DFT results

r2SCAN, quasi-harmonic to first order run on FeB-type ZrSi finished: α_V/3 at 300 K (r2SCAN) = 7.4 10⁻⁶/K, average linear thermal expansion coefficient from 300 to 1000 K calculated with r2SCAN = 8.2 10⁻⁶/K, thermodynamic Gruneisen parameter γ_th at T = 300 K from the r2SCAN meta-GGA = 1.57, thermal pressure coefficient αK_T at 300 K calculated with r²SCAN = 3.25 MPa/K [measured: ZrSi (phase not stated): linear thermal expansion coefficient = 8.3 10⁻⁶/K]